DFT results

Compound	Space group	Case	Functional	Remark	Work function φ [eV]	lab value
Ru	P63/mmc	(4-1-30) surface, unreconstructed, terrace ending in a close pair of planes, vicinal to (10-10), lowest-energy edge termination in PBEsol, whose least coordinated atom is Ru with 7 neighbours	r2SCAN+rVV10 on rescaled PBEsol geometries	not checked against measurements; run without spin, though a magnetic state lies lower	4.65	Ru (hcp, P63/mmc): work function = 4.71 eV (298 K)
NiSi2	-	(553) surface, fluorite structure, unreconstructed, terrace ending in a whole Si-Ni-Si layer, vicinal to (111), third lowest-energy edge termination in PBEsol at midway chemical potentials, whose least coordinated atom is Si with 4 neighbours, with 1 more Si atom per period than the crystal and its terraces would have	PBEsol	not checked against measurements	4.81	-
coherently strained 2 ML Pt overlayer on Ir(111)	-	-	r2SCAN+rVV10	the added element's arrangement is assumed	5.84	-
Cu	Fm-3m	(7 5 -1) free surface, miscut from (110), without reconstruction	r2SCAN+rVV10 on rescaled PBEsol geometries	not checked against measurements	4.43	-